Simulation summary

Au2 Ba3 P4 (space group C2/m)
functional: rev-vdW-DF2
V/N: 25.4 Å^3/atom

Ba1 Cu2 Ga2 Y1 (space group P$\bar{3}$m1)
functional: PET-MAD-S 1.6 (machine-learned potential)
lowest zone-center optical phonon frequency (negative if imaginary): 53.59 cm⁻¹

LaPdAs (space group I41md)
functional: DFT-LDA
computed electronic band gap: 0.00 eV

Al2 Fe1 Rh1 (space group P4/mmm)
functional: DFT (PBEsol)
lowest zone-center optical phonon frequency (negative if imaginary): 177.9 cm⁻¹

Ca1 Ga1 N1 O1 (space group Pca2$_1$)
functional: DFT (PBEsol)
median optical transition energy: 7.150 eV

Pt1 Si4 (space group Ccce), under 7.5 GPa pressure
functional: DFT-LDA
V/N: 14.3 Å^3/atom

O8 Sr1 V3 (space group P2$_1$/m)
functional: r2SCAN meta-GGA
V/N: 12.9 Å^3/atom

ordered Zr$_2$Al$_{0.5}$In$_{0.5}$ (space group Pmma)
functional: HSE12s
computed electronic band gap: 0.00 eV

Cd1 Hg4 Mg1 Se2 Te4 (space group C2)
functional: DFT (PBEsol)
remark: doubtful: it relaxed to a cell whose proportions differ from the given one's by over 8%
V/N: 28.4 Å^3/atom

Cs1 F6 Re1 (space group R$\bar{3}$m)
functional: r2SCAN meta-GGA
unit cell dimension a: 8.015 Å
c-axis length: 7.960 Å
density ρ: 4.873 g/cm³
⟨d$_{NN}$⟩: 2.052 Å

B20 MnSi, +1.5% strain along the [001] axis, no transverse cell relaxation
functional: EV93
total magnetic moment per atom: 0.50 μB per atom
experimental value: unstrained MnSi (P213): saturation moment per atom 0.2 μB (below Curie temperature)

Ag1 Au2 Cu2 Sn2 (space group C2/m)
functional: DFT-LDA
V/N: 17.3 Å^3/atom

Mg2 O1 Sc6 (space group Fm$\bar{3}$m), under 1.5 GPa pressure
functional: HSE06 hybrid DFT
density of states N(E) averaged over approximately E$_F$ ± 0.2 eV: 0.694 states/eV per atom

C1 Co1 Mn1 Si2 Y2 (space group Cm)
functional: HSE06 hybrid DFT
density of states N(E) averaged over approximately E$_F$ ± 0.2 eV: 0.283 states/eV per atom

GaAlSTeSe (space group P1), P1 order with 43% unlike pairs
functional: r2SCAN meta-GGA
V/N: 26.8 Å^3/atom

Cr3 Cu1 Pt4 (space group P4/mmm)
functional: MVS
remark: not the ground state; doubtful
total magnetic moment per atom: 1.15 μB per atom

Mo3 Nb1 Ta2 (space group I4/mmm), -0.75% biaxial strain parallel to (001)
functional: r2SCAN meta-GGA
density of states N(E) averaged over approximately E$_F$ ± 0.4 eV: 0.720 states/eV per atom
ΔE vs. the undeformed cell: 2.614 meV per atom
average of the two in-plane principal stresses (tension taken as positive): -3.341 GPa

BaPdO3 (space group P63/mmc)
functional: WC
electron effective mass: 1.00 m_e

Hg1 N2 V3 (space group P6$_3$/mmc)
functional: SevenNet-0 (machine-learned potential)
arithmetic mean of the Voigt and Reuss shear moduli: 20.49 GPa
Young's modulus (Voigt–Reuss–Hill average): 59.16 GPa
elastic stiffness constant C$_{11}$: 231.3 GPa
elastic stiffness constant C$_{12}$: 207.8 GPa
elastic stiffness constant C$_{13}$: 131.0 GPa
elastic stiffness constant C$_{33}$: 206.4 GPa

Ba1 Li1 Pt1 (space group P4/nmm)
functional: DFT (PBEsol)
remark: doubtful
unit cell dimension a: 4.338 Å

B1 In5 P5 Sb1 (space group Pmm2)
functional: DFT (PBEsol)
V/N: 23.9 Å^3/atom

NaBrF6 (space group R-3m)
functional: DFT (PBEsol)
ΔH$_f$: -1.46 eV/atom

Co3 Si1 (space group Pmmn)
functional: r2SCAN meta-GGA
ΔH$_f$: -0.19 eV/atom

C$_{10}$H$_6$As$_4$O$_4$ (space group Fmmm)
functional: r2SCAN+D3(BJ)-ATM
ΔH$_f$: -0.13 eV/atom

Co1 Ru1 Sc4 (space group P4/mmm)
functional: DFT-LDA
total magnetic moment per atom: 0.05 μB per atom

Al5 As4 Ga1 Sb2 (space group P3m1)
functional: revTPSS
ΔH$_f$: -0.27 eV/atom

Co1 Ni5 (space group P$\bar{6}$2m)
functional: DFT (PBEsol)
V/N: 10.4 Å^3/atom

Be1 Cd2 Mg1 Te4 (space group P3m1)
functional: AM05
electron effective mass: 0.12 m_e

Au1 Ru4 Ta1 (space group F$\bar{4}$3m)
functional: vdW-DF-C09
computed electronic band gap: 0.00 eV

Ag12CuIn3 (space group P4/mmm)
functional: DFT-LDA
computed electronic band gap: 0.00 eV

Ca1 F6 Ni1 (space group R$\bar{3}$), +1.2% biaxial strain parallel to (11$\bar{2}$0)
functional: HSE06 hybrid DFT
computed electronic band gap: 4.33 eV

Ag1 Cu2 F8 Sc1 (space group I$\bar{4}$), +3.6% biaxial strain parallel to (001)
functional: DFT-LDA
remark: doubtful
largest atomic spin magnetic moment: 0.705 μB